Calculated properties

With r2SCAN, we obtain for ScCuZn4 in #51 a Sc 3d contribution to N(EF) in states per eV per Sc atom of 1.18, a Cu 3d contribution to N(EF) in states per eV per Cu atom of 0.073 and a Zn 3d contribution to N(EF) in states per eV per Zn atom of 0.009. With r2SCAN, we obtain for Mg5Cu4 in #12 a Cu 3d contribution to N(EF) in states per eV per Cu atom of 0.046. Calculations on ScAgZnSn in Pmmm with r2SCAN yield a Sc 3d contribution to N(EF) in states per eV per Sc atom of 1.04, an Ag 4d contribution to N(EF) in states per eV per Ag atom of 0.094, a Zn 3d contribution to N(EF) in states per eV per Zn atom of 0.008, a Sn 5s contribution to N(EF) in states per eV per Sn atom of 0.019 and a Sn 5p contribution to N(EF) in states per eV per Sn atom of 0.30. With r2SCAN, we obtain for Zr4CuSnC2 in #187 a Zr 4d contribution to N(EF) in states per eV per Zr atom of 1.11, a Cu 3d contribution to N(EF) in states per eV per Cu atom of 0.17, a Sn 5s contribution to N(EF) in states per eV per Sn atom of 0.013, a Sn 5p contribution to N(EF) in states per eV per Sn atom of 0.16 and a C 2p contribution to N(EF) in states per eV per C atom of 0.17. With r2SCAN+rVV10, we obtain for Ba10Bi4O3 in #139 a Ba 5d contribution to N(EF) in states per eV per Ba atom of 0.68, a Bi 6s contribution to N(EF) in states per eV per Bi atom of 0.007, a Bi 6p contribution to N(EF) in states per eV per Bi atom of 0.080 and an O 2p contribution to N(EF) in states per eV per O atom of 0.013. With r2SCAN, we obtain for BaPd4Pt in #65 a Ba 5d contribution to N(EF) in states per eV per Ba atom of 0.19, a Pd 4d contribution to N(EF) in states per eV per Pd atom of 0.83 and a Pt 5d contribution to N(EF) in states per eV per Pt atom of 0.93. With r2SCAN, we obtain for TiGaAl in #63 a Ti 3d contribution to N(EF) in states per eV per Ti atom of 1.15, a Ga 4s contribution to N(EF) in states per eV per Ga atom of 0.034, a Ga 4p contribution to N(EF) in states per eV per Ga atom of 0.22 and an Al 3p contribution to N(EF) in states per eV per Al atom of 0.20. Calculations on Y2RhPt3Al4 in #115 with r2SCAN yield an Y 4d contribution to N(EF) in states per eV per Y atom of 1.06, a Rh 4d contribution to N(EF) in states per eV per Rh atom of 0.31, a Pt 5d contribution to N(EF) in states per eV per Pt atom of 0.26 and an Al 3p contribution to N(EF) in states per eV per Al atom of 0.59. With r2SCAN, we obtain for Ba2RhPd in P21/m a Ba 5d contribution to N(EF) in states per eV per Ba atom of 0.43, a Rh 4d contribution to N(EF) in states per eV per Rh atom of 0.69 and a Pd 4d contribution to N(EF) in states per eV per Pd atom of 0.29. With r2SCAN, we obtain for MoFe3Pt12 in P4/mmm a Mo 4d contribution to N(EF) in states per eV per Mo atom of 1.27, a Fe 3d contribution to N(EF) in states per eV per Fe atom of 0.53 and a Pt 5d contribution to N(EF) in states per eV per Pt atom of 0.60. Calculations on Sc2MgRh5Si2 in #127 with r2SCAN yield a Sc 3d contribution to N(EF) in states per eV per Sc atom of 0.33, a Rh 4d contribution to N(EF) in states per eV per Rh atom of 0.20 and a Si 3p contribution to N(EF) in states per eV per Si atom of 0.13. With r2SCAN+rVV10, we obtain for Sr3CaAs2N in Immm a Sr 4d contribution to N(EF) in states per eV per Sr atom of 0.12, a Ca 3d contribution to N(EF) in states per eV per Ca atom of 0.072, an As 4s contribution to N(EF) in states per eV per As atom of 0.004, an As 4p contribution to N(EF) in states per eV per As atom of 0.80 and a N 2p contribution to N(EF) in states per eV per N atom of 0.59. Calculations on BaNi2Al5 in #71 with r2SCAN yield a Ba 5d contribution to N(EF) in states per eV per Ba atom of 0.31, a Ni 3d contribution to N(EF) in states per eV per Ni atom of 0.27 and an Al 3p contribution to N(EF) in states per eV per Al atom of 0.25. With r2SCAN, we obtain for Sc3Pd4Cu in #166 a Sc 3d contribution to N(EF) in states per eV per Sc atom of 0.83, a Pd 4d contribution to N(EF) in states per eV per Pd atom of 0.19 and a Cu 3d contribution to N(EF) in states per eV per Cu atom of 0.13. With r2SCAN, we obtain for MgHf3P4 in #13 a Hf 5d contribution to N(EF) in states per eV per Hf atom of 0.64 and a P 3p contribution to N(EF) in states per eV per P atom of 0.11. Calculations on TiPd2 in #71 with r2SCAN yield a Ti 3d contribution to N(EF) in states per eV per Ti atom of 0.78 and a Pd 4d contribution to N(EF) in states per eV per Pd atom of 0.12. With r2SCAN, we obtain for Sr4AgZn in P4/mmm a Sr 4d contribution to N(EF) in states per eV per Sr atom of 1.00, an Ag 4d contribution to N(EF) in states per eV per Ag atom of 0.035 and a Zn 3d contribution to N(EF) in states per eV per Zn atom of 0.007. With r2SCAN, we obtain for MgAu6Zn5 in Immm an Au 5d contribution to N(EF) in states per eV per Au atom of 0.049 and a Zn 3d contribution to N(EF) in states per eV per Zn atom of 0.005. With r2SCAN, we obtain for BaPd2Au3 in #191 a Ba 5d contribution to N(EF) in states per eV per Ba atom of 0.21, a Pd 4d contribution to N(EF) in states per eV per Pd atom of 0.14 and an Au 5d contribution to N(EF) in states per eV per Au atom of 0.067. Calculations on Ti20Si12C in #10 with r2SCAN yield a Ti 3d contribution to N(EF) in states per eV per Ti atom of 0.79, a Si 3p contribution to N(EF) in states per eV per Si atom of 0.066 and a C 2p contribution to N(EF) in states per eV per C atom of 0.067. With r2SCAN, we obtain for TlFeHfS3 in Cmcm a Tl 6s contribution to N(EF) in states per eV per Tl atom of 0.004, a Tl 6p contribution to N(EF) in states per eV per Tl atom of 0.038, a Fe 3d contribution to N(EF) in states per eV per Fe atom of 0.92, a Hf 5d contribution to N(EF) in states per eV per Hf atom of 0.13 and a S 3p contribution to N(EF) in states per eV per S atom of 0.039. With r2SCAN, we obtain for Sr4Mg3Al in #123 a Sr 4d contribution to N(EF) in states per eV per Sr atom of 0.88 and an Al 3p contribution to N(EF) in states per eV per Al atom of 0.77. Calculations on Sr2RuCu3Ge4 in P-4m2 with r2SCAN yield a Sr 4d contribution to N(EF) in states per eV per Sr atom of 0.36, a Ru 4d contribution to N(EF) in states per eV per Ru atom of 1.13, a Cu 3d contribution to N(EF) in states per eV per Cu atom of 0.14, a Ge 4s contribution to N(EF) in states per eV per Ge atom of 0.051 and a Ge 4p contribution to N(EF) in states per eV per Ge atom of 0.40. With r2SCAN, we obtain for La2ScPt3Ge4 in #115 a La 5d contribution to N(EF) in states per eV per La atom of 0.39, a La 4f contribution to N(EF) in states per eV per La atom of 0.083, a Sc 3d contribution to N(EF) in states per eV per Sc atom of 0.60, a Pt 5d contribution to N(EF) in states per eV per Pt atom of 0.24, a Ge 4s contribution to N(EF) in states per eV per Ge atom of 0.051 and a Ge 4p contribution to N(EF) in states per eV per Ge atom of 0.28.